Calculated properties

crystal  space group  case  theory  remark  result
2,2,6,6-tetramethyl-3,5-heptanedione (enol) adsorbed on dried amorphous SiO2, with strained, exposed Si and 1.4 free OH per nm²  -  non-dissociative adsorption, θ = 0.34 nm⁻²  rev-vdW-DF2//r2SCAN+rVV10  the same calculation in r2SCAN+rVV10 missed its lab check; one small patch, and a learned potential made the glass; the surface is metastable, as it has a lower form  E_ads (negative for stable adsorption) -1.72 eV
zinc-blende InP  F-43m  As on In's site, charge +2, no free-carrier scattering, 1e20 defects/cm³  PBEsol (partly with r2SCAN force constants) + T-matrix and Boltzmann transport  the same calculation in r2SCAN missed its lab check on dopants that give free carriers  avg. phonon-defect scattering rate (ΔM only, f = 0.5 THz) 0.0072 ns⁻¹; avg. phonon-defect scattering rate (ΔM only, f = 1 THz) 0.16 ns⁻¹; avg. phonon-defect scattering rate (ΔM only, f = 1.5 THz) 1.7 ns⁻¹; avg. phonon-defect scattering rate (ΔM only, f = 2 THz) 13 ns⁻¹; avg. phonon-defect scattering rate (ΔM only, f = 3 THz) 11 ns⁻¹